GLLB-SC gives Cu1 Ga1 Te4 Zn2 (I-42m) (-1.6% (100) biaxial strain) a calculated direct gap E_g,dir of 1.376 eV. PBEsol predicts that Ag1 Sn1 (P4/nmm) (remark: doubtful) has an average Fermi velocity of 9.521 10⁵ m/s.